{"compound": "molybdenum (110) (clean starting surface, added nitrogen coverage 4.8 nm⁻²)", "system": "recoil ejection of Mo from the surface, Mo launched straight out along the surface normal, 10×Mo-Mo + 2×Mo-N bonds, 0.94 Å under the highest atom, A = 0.84 nm², T = 0 K", "method": "PBEsol on r²SCAN geometries", "remark": "the same calculation in r2SCAN missed its lab check on differences between elements' cohesive energies", "single-point removal energy of neutral Mo with no geometry optimization [eV]": 10.20}
{"compound": "oxygen vacancy in amorphous indium–tin–zinc oxide (In:Sn:Zn atomic ratio 1:1:1)", "method": "HISS", "remark": "a learned potential made the glass; not checked against measurements; leaves out sites that trap nothing; some of its traps are shallow in r2SCAN, and may ionise in a larger cell", "SD of the (+2/0) CTL over sites [eV]": 0.47, "site-to-site variation (standard deviation) of the +2/0 level, after any energetically favourable hop at each charge [eV]": 0.40, "σ[ε(+2/0)] over sites, both charges kept on one site [eV]": 0.35}
{"compound": "ZrN", "space_group": "Fm-3m", "system": "Y_{Zr} center", "method": "DFT-r2SCAN", "Y Bader charge [e]": 1.80, "local magnetic moment on Y [μB]": 0, "d_min(Y-N) [Å]": 2.35}
{"compound": "bare surface of amorphous InGaZnO4", "system": "reaction WF6 → WF5* + F* (dissociative adsorption), slab area 1.16 nm² per cell", "method": "HSE06-D3(BJ)//r²SCAN+rVV10", "remark": "one patch of a glass that a learned potential made; other bonds change too", "calculated band gap of the thin slab at the transition state (surface states included) [eV]": 3.01}
{"compound": "N monomer on Rh(111)", "method": "transition-state theory on r²SCAN+rVV10 with PBEsol's prefactor", "remark": "this method missed its lab check on barriers; the slab's magnetism may be an artefact", "adatom hop rate per path along the easy diffusion direction at 25 °C [s⁻¹]": 2.0, "adatom hop rate per path along the easy diffusion direction at 100 °C [s⁻¹]": 730, "adatom hop rate per path along the easy diffusion direction at 250 °C [s⁻¹]": 600000, "adatom hop rate per path along the easy diffusion direction at 400 °C [s⁻¹]": 2.5e+07}
{"compound": "H diffusion into the Pt(111) surface", "system": "5 H per cell (10.6 nm⁻²), the most weakly bound one diffusing from its most stable site in the first 2.15 Å to the most stable site 2.15–4.3 Å below the surface while the others stay on the surface, no tunneling", "method": "BEEF-vdW + harmonic transition-state theory on rescaled rev-vdW-DF2 geometries and vibrations", "remark": "not checked against measurements", "log₁₀(k/s⁻¹) at 200 °C": 10.5, "log₁₀(k/s⁻¹) at 300 °C": 10.9, "log₁₀(k/s⁻¹) at 400 °C": 11.2}
{"compound": "aqueous-phase breaking of the Si-H bond of SiH2(OH)-H by the F⁻ ion", "system": "plus 3 explicit H2O, etchant conc. 1 M, proceeding associatively on a path other than the lowest found", "method": "LC-ωPBE-D3(BJ)/SMD//B3LYP-D4", "remark": "this method missed its lab check", "maximum Gibbs energy rise from the reactants or any minimum to a later transition state at 25 °C [kJ mol⁻¹]": 93.6}
{"compound": "CuI", "space_group": "F-43m", "system": "under uniaxial tension along [111], all other stress components relaxed", "method": "DFT-r2SCAN", "small-strain Young's modulus [GPa]": 59}
{"compound": "decomposition of adsorbed SiHCH3 to adsorbed CH3 and adsorbed SiH on Si/Ti-terminated Ti5Si3(0001)", "method": "r²SCAN+rVV10//rev-vdW-DF2", "remark": "not checked against measurements; run without spin, with rev-vdW-DF2's change with spin added; the program warned about an electronic state", "reaction energy relative to isolated adsorbed species, without coadsorbate interactions [eV]": -0.49}
{"compound": "Ga-Zn-O in the amorphous phase (Ga:Zn at. ratio 5:1)", "system": "Ga atom (bonded to 5 O; 3.04 Å from the defect) at an O vacancy holding two H (charge +2; as one H on metal and a hydroxyl; the missing O was bonded to 3 Ga; nearest metals Ga at 1.6 Å, Ga at 2.6 Å, Ga at 3.0 Å, Ga at 3.3 Å and Ga at 3.3 Å)", "method": "DFT-r2SCAN", "remark": "not checked against measurements; a learned potential made the glass; without the cell's charged background, about 0.2 eV higher per unit of positive charge; with the core hole its sign may differ", "initial-state Ga 1s core-level shift (CLS) from the mean Ga binding energy in the defect-free film [eV]": -0.07, "ΔE_B(Ga 1s, initial state) with respect to the same site in the defect-free cell [eV]": 0.08}
{"compound": "Ge-Ge bond cleavage in Ge(GeH3)(OH)2-GeH3 (a cluster model of germanium) by HF2⁻ in aqueous solution", "system": "2 more waters included explicitly, 1 mol dm⁻³ etchant, proceeds directly with no adduct", "method": "LC-ωPBE-D3(BJ)/SMD//B3LYP-D4", "remark": "this method missed its lab check", "G_rel of the reactant complex (RC) at 25 °C, with the infinitely separated reactants set to zero [kJ mol⁻¹]": 19.6, "relative Gibbs free energy of TS1 (Ge-F bond making, Ge-Ge bond breaking, 25 °C, separated reactants = 0) [kJ mol⁻¹]": 135.8, "relative free energy of the post-cleavage intermediate carrying a new group on its center (25 °C, sum of isolated reactants set to zero) [kJ mol⁻¹]": 125.2, "G_rel of the 2nd TS (3 H transfers, T = 25 °C, zero at isolated reactants) [kJ mol⁻¹]": 135.8, "Gibbs free energy of the product complex relative to the separated reactants at 25 °C [kJ mol⁻¹]": 0.2}
{"compound": "Zn on Al's site near the interface of amorphous Al2O3 on amorphous In3GaZn2O8", "system": "2.3 Å into the amorphous Al2O3 from interface 2, at a site bonded to 4 O", "method": "DFT-HSE06", "remark": "one site in one model; this method missed its lab check", "a_iso (17O, atom with the most spin, q = 0) [MHz]": -52.2}
{"compound": "O vacancy in the vicinity of the a-SiO2/a-Al2O3 interface", "system": "0.9 Å into the amorphous SiO2 from interface 1, total charge 0, reaction: Si-Si + a free H atom → Si• + H-Si, or a bridge of H", "method": "r²SCAN+rVV10", "remark": "one path at one site in one model; not checked against measurements", "energy of the transition state relative to the final state [eV]": 0.38}
{"compound": "interstitial O near the interface of amorphous HfO2 on amorphous InGa3Zn2O8", "system": "0.0 Å into the amorphous HfO2 from interface 2, bonded to 2 O at charge +2, bonded to 2 Hf + 1 In + 1 Zn at charge -2, Fermi level at the VBM of amorphous InGa3Zn2O8, against O2 molecules", "method": "DFT-r2SCAN", "remark": "one site in one model; the defect moves or rebonds away from this site; not checked against measurements", "E^f (q = 0) [eV]": 0.44}
{"compound": "low quartz (SiO2)", "system": "nearest-neighbor N_{O}–Li_{i} pair, total magnetic moment 1 μB for q = -1 and 0 μB for q = -2, metastable configuration at q = -2", "method": "DD-r²SCAN", "remark": "one charge is never the lowest (negative U); the pair isn't bound at some charges; such values missed their lab check", "E(q = -1, R_eq of q = -2) − E(q = -1, R_eq of q = -1) [eV]": 2.47, "Huang–Rhys factor for lattice relaxation after the charge-state change -2 → -1, evaluated in charge state -1": 78, "effective phonon frequency ħΩ for charge state -1 in the -1/-2 configuration coordinate diagram [meV]": 28, "E(q = -2, R_eq of q = -1) − E(q = -2, R_eq of q = -2) [eV]": 2.22, "Huang–Rhys factor for lattice relaxation after the charge-state change -1 → -2, evaluated in charge state -2": 46, "effective phonon frequency ħΩ for charge state -2 in the -1/-2 configuration coordinate diagram [meV]": 44}
{"compound": "a free-standing (100) film of 6 cation layers cut from polar orthorhombic (Pca21) Hf0.5Zr0.5O2", "system": "polar axis c, Hf and Zr in alternate planes, 1×2 cell, bare, doped with 2 Lu for Hf and 1 O vacancy per 51 Å² cell, dopants in the second cation layer at the face with the lower vacuum level before doping", "method": "r²SCAN+rVV10", "remark": "not checked against measurements; the doped film is only metastable", "⟨ECoN⟩ of Lu": 5.75, "mean distance from Lu to its bonded neighbours [Å]": 2.167, "mean QTAIM charge of Lu [e]": 2.08, "shortest interatomic distance d(Lu–Lu) [Å]": 3.44, "min. V_O–Lu spacing [Å]": 2.05, "mean bond-vector change far from the dopant atoms [Å]": 0.02}
{"compound": "monoclinic ZrO2 (P21/c) alloyed with Sr and Nb at 3.12% and 6.25% of the metal sites, respectively", "system": "zero pressure, one Zr29Nb2SrO64 SQS", "method": "DFT-HSE06", "remark": "not checked against measurements", "calculated energy band gap (counting any defect levels) [eV]": 4.66}
{"compound": "one Ne atom on free-standing pristine monolayer 1H-MoTe2", "method": "rev-vdW-DF2 on r²SCAN+rVV10 geometries", "remark": "r2SCAN+rVV10 missed its lab check on the few such cases measured", "E_ads (physisorption, negative = bound) [eV]": -0.038, "relative energy ΔE at the minimum within the pore (free-gas reference) [eV]": 5.02}
{"compound": "Zr(NEtMe)4 adsorbed on GaN(0001), with OH on three in four of the top Ga atoms and H2O on the rest", "system": "coverage 0.95 per nm², intact", "method": "RPBE-D3//r²SCAN+rVV10", "remark": "not checked against measurements; the slab has an unscreened polarization field; the surface is metastable, as it has a lower form; at best metastable, as a reacted form is lower in r2SCAN+rVV10", "adsorption energy, defined as E(adsorbate/surface) − E(surface) − E(free adsorbate) [eV]": -0.77}
{"compound": "RuSi", "space_group": "Pm-3m", "system": "niobium diffusing by the vacancy mechanism, substitutional on the Ru site, paired with a Ru vacancy, chemical potentials limited by the elemental phases or spontaneous vacancy formation, competing compounds neglected", "method": "PBEsol on r²SCAN geometries", "remark": "the same calculation in r2SCAN missed its lab check; may not be converged with the cell's size; an upper bound; diffusion in real samples may be far faster", "activation energy for diffusion including vacancy formation in the ruthenium-rich limit [eV]": 4.93, "activation energy for diffusion including vacancy formation in the silicon-rich limit [eV]": 4.01}
{"compound": "Ru", "space_group": "P6_3/mmc", "system": "interstitial N paired with Si substituting for Ru, supercell, N_sites = 96", "method": "DFT-r2SCAN", "remark": "not checked against measurements; the interaction reaches far, so further shells and periodic images may matter; only an order of magnitude, with no vibrational entropy", "log₁₀ K_pair at 100 °C (dilute-limit equilibrium ratio of pair concentration to the product of isolated-solute concentrations, all per host atom)": 7.5, "log₁₀ K_pair at 400 °C (dilute-limit equilibrium ratio of pair concentration to the product of isolated-solute concentrations, all per host atom)": 4.6}
{"compound": "TaClI4 + HCl → TaCl2I3 + HI (gas-phase protonolysis)", "method": "transition-state theory with Eckart tunneling on r²SCAN-D4//ωB97X-D3(BJ)", "remark": "the same calculation in ωB97M-V missed its lab check on rates", "log10 k_HPL at 100 °C (k in cm³/molecule/s)": -14.3, "log10 k_HPL at 200 °C (k in cm³/molecule/s)": -14.1, "log10 k_HPL at 300 °C (k in cm³/molecule/s)": -13.8, "log10 k_HPL at 400 °C (k in cm³/molecule/s)": -13.7}
{"compound": "fluorinated MgO(111), with 13.1 F per nm²", "system": "reaction MgCl* + F* → Mg vacancy + MgFCl(g) at a top Mg atom (originally bonded to 3 O and 3 F), 1.22 nm^2 surface supercell", "method": "rev-vdW-DF2//r²SCAN+rVV10", "remark": "not checked against measurements", "E_des(etch product) [eV]": 5.40}
{"compound": "elementary step CH3C(CH2)(CH3)N* → CH3C(CH2)CH3* + N* on the Si-terminated (110) surface of Mo3Si at a preadsorbed Si coverage of 14.8 nm⁻²", "system": "cell cross-section 1.35 nm^2", "method": "rev-vdW-DF2", "remark": "this method missed its lab check on clean surfaces' barriers; the surface itself rearranges; an adsorbed state may be short-lived; the layer has a lower arrangement that the search missed; the layer rearranges into a lower form than its reference; the barrier may be too low, as DFT didn't follow the whole path", "reaction barrier measured from the adsorbed reactant [eV]": 0.91}